Simulation summary

We ran rev-vdW-DF2 on Ge7Sb2Se10 in R-3m and found that its formation energy per atom is -0.24 eV/atom. When Sc2Te2ICl in P2_1/m is calculated with r2SCAN+D4, the formation energy per atom is -1.64 eV/atom. When BeAlWN3 in P3m1 is calculated with r2SCAN meta-GGA, the formation energy per atom is -1.10 eV/atom. When Th2N2ClF in R3m is calculated with r2SCAN meta-GGA, the formation energy per atom is -2.75 eV/atom. When FeSb2 in Pnnm is calculated with r2SCAN meta-GGA, the formation energy per atom is 0.07 eV/atom. As measured, it has a formation enthalpy of -15.1 kJ/mol (298 K). When AuKSe in Cmcm is calculated with r2SCAN+rVV10, the formation energy per atom is -0.80 eV/atom. We ran r2SCAN meta-GGA on CaHF in P-62m and found that its formation energy per atom is -2.41 eV/atom. When Al4Mg4Si3 in Immm is calculated with DFT (PBEsol), the formation energy per atom is 0.07 eV/atom. We ran r2SCAN meta-GGA on δ-Al3Pd2 in P-3m1 and found that its formation energy per atom is -0.80 eV/atom. When MgCsBr3 in P6_3/mmc is calculated with r2SCAN meta-GGA, the formation energy per atom is -1.90 eV/atom. When K2Ba in P63/mmc is calculated with r2SCAN meta-GGA, the formation energy per atom is 0.10 eV/atom. We ran r2SCAN+rVV10 on TaNa3O4 in C2/c and found that its formation energy per atom is -2.55 eV/atom. When mitrofanovite Pt3Te4 is calculated with vdW-DF-cx, the formation energy per atom is -0.35 eV/atom. When Y2SrSe4 in P2/m is calculated with r2SCAN+rVV10, the formation energy per atom is -2.24 eV/atom. When AlGe2Si5 in P-4m2 (no spin) is calculated with r2SCAN meta-GGA, the formation energy per atom is 0.05 eV/atom. We ran r2SCAN+rVV10 on SrRa2I6 in P-62m and found that its formation energy per atom is -2.03 eV/atom. When Sc2Cr3O12 in Pbcn is calculated with r2SCAN meta-GGA, the formation energy per atom is -2.42 eV/atom. When FeKSe2 in C2/c is calculated with r2SCAN+rVV10, the formation energy per atom is -0.91 eV/atom. When PbTlTe2Cl2 in P2_1/m is calculated with r2SCAN+rVV10, the formation energy per atom is -0.83 eV/atom. We ran r2SCAN meta-GGA on Ca2OF2 in P-3m1 and found that its formation energy per atom is -3.77 eV/atom. When CoMo3B3 in Cmcm is calculated with r2SCAN meta-GGA, the formation energy per atom is -0.48 eV/atom. When NbScPb2O6 in R3m is calculated with r2SCAN+rVV10, the formation energy per atom is -2.58 eV/atom. We ran r2SCAN meta-GGA on CaTl2S2 in P-3m1 and found that its formation energy per atom is -1.25 eV/atom. When Be2K3F7 in C222_1 is calculated with r2SCAN+rVV10, the formation energy per atom is -3.34 eV/atom. When Cu6Ca2As5 in I4/mmm is calculated with r2SCAN meta-GGA, the formation energy per atom is -0.43 eV/atom. When CdAgAsO4 in Fdd2 is calculated with r2SCAN meta-GGA, the formation energy per atom is -1.19 eV/atom. When PtSbSe in P2_12_12_1 is calculated with r2SCAN meta-GGA, the formation energy per atom is -0.40 eV/atom. We ran r2SCAN meta-GGA on InAg4Li3 in Im-3m and found that its formation energy per atom is -0.18 eV/atom. When KGa2I3Br4 in P1 is calculated with r2SCAN+rVV10, the formation energy per atom is -1.01 eV/atom. We ran r2SCAN meta-GGA on MgZnSe2O6 in P2_1/c and found that its formation energy per atom is -1.45 eV/atom. When HC(NH2)2SnBr3 in Amm2 is calculated with r2SCAN+rVV10, the formation energy per atom is -0.48 eV/atom. We ran HSE06 hybrid DFT on ZrBO3F in P2_1/m and found that its formation energy per atom is -3.20 eV/atom.